According to r²SCAN, Cs2AgVSe2S2 in Fdd2 has a density of 4.08 g/cm³, an energy above competing phases of 17 meV/atom and a cohesive energy of 3.58 eV/atom.
According to r²SCAN, Re5RuN2 in Pmc21 has a formation energy of -0.1 eV per atom.
At the DD-r2SCANH with spin-orbit coupling level, chalcopyrite lithium gallium telluride shows a theoretical band gap of 2.6 eV. Experiment gives it a band gap of 2.31 eV (chalcopyrite).
According to r2SCAN+rVV10, BaPaN2 in P4/nmm has a volume of 21 Å³ per atom.
According to r²SCAN, BaLuHO2 in Imma has a density of 7.35 g/cm³, an energy above competing phases of 46 meV/atom and a cohesive energy of 5.50 eV/atom.
At the r²SCAN level, Ca4Pt in I4/mmm shows a volume of 36 Å³ per atom.
According to r²SCAN, Hg2Nb2O7 pyrochlore (elements: metals) has an energy of the cheapest swap of two unlike atoms of 2.77 eV.
At the r2SCAN+U level, Sr3CrO5 in P4/ncc shows a density of 4.75 g/cm³ and an energy above competing phases of 16 meV/atom.
At the r2SCAN+rVV10 level, Li2Cd3SnP4 in I-42m shows a shear modulus of 36 GPa and a Young's modulus of 91 GPa.
According to r²SCAN, YAlTe in P-3m1 has a formation energy of -0.9 eV per atom.
At the r²SCAN level, ScMnP in Pnma shows a shear modulus of 89 GPa and a Young's modulus of 212 GPa.
According to r²SCAN, Be2PoTe in Pna21 has a shear modulus of 38 GPa and a Young's modulus of 93 GPa.
According to r2SCAN+rVV10, ZnIn2SnN4 in I-4 has a bulk modulus of 149 GPa.
According to r²SCAN, the PrPtSn (11-21) surface in P-62m has a surface energy of 1.0 J/m².
According to r²SCAN, Nd2MgAg2 in P4/mbm (remark: 4f moments left out) has a net magnetic moment of 0.0 μB per atom.
At the RPBE level, the (001) surface of Rh2SnTe in P21/m shows an adsorption energy of H by RPBE of -0.19 eV.
At the r²SCAN level, the (10-11) surface of SrO in P63/mmc (remark: on (10−11), C next to Sr, H to O and Sr) shows a barrier to splitting gaseous CH4 in r2SCAN of 0.18 eV, a barrier to splitting adsorbed CH4 in r2SCAN of 0.37 eV and a transition-state energy for splitting CH4 in r2SCAN of 0.18 eV.
According to r²SCAN, the TiTa3Si2 (100) surface in Cmmm has a surface energy of 3.0 J/m².
At the r²SCAN level, ScZrCo2Si2 in Pmn21 shows a formation energy of -0.8 eV per atom.
According to GGA-PBEsol, the Hf3TaWSi3N (10-11) surface in P-31m has a work function of 3.9 eV.
According to r²SCAN, Pt2BiSb3 in R-3 has a bulk modulus of 110 GPa.
At the the study of a defect (r2SCAN+rVV10, along one configuration coordinate) level, P on S's site in Si2H2S3 in Pnma shows a room-temperature width of the acceptor's emission band of 0.48 eV and a defect's Huang-Rhys factor of 11.8.
According to r²SCAN, LaAcO2 in R-3m has a shear modulus of 59 GPa and a Young's modulus of 144 GPa.
At the HSE level, Ca3TeSe2 in Pmmn shows a theoretical least direct gap of 2.31 eV and a theoretical band gap with spin-orbit coupling of 2.14 eV.
According to r²SCAN, Hf3CdB4Bi in P3m1 has a formation energy of -0.7 eV per atom.
At the r²SCAN level, Pb15Zr16O45(TeO3) in P1 shows a volume of 15 Å³ per atom.
According to HSE, La2TiO5 in C2/c has a theoretical band gap of 5.8 eV.
At the HSE level, tetrahedral lithium iron(III) oxide shows a net magnetic moment of 0.0 μB per atom.
According to HSE, La3Bi5O8I4Br4 in Cmm2 has a theoretical least direct gap of 3.12 eV.
At the r²SCAN level, CaMoTeO6 in P-421m shows a formation energy of -2.1 eV per atom.
At the GGA-PBEsol level, NdTaO4 in I222 shows a shear modulus of 31 GPa and a Young's modulus of 85 GPa.
According to HSEsol, K5Cu3Hf4O12 in P-62m has a theoretical least direct gap of 3.71 eV, a theoretical band gap with spin-orbit coupling of 3.59 eV, a density of 6.20 g/cm³ and an energy above competing phases of 18 meV/atom.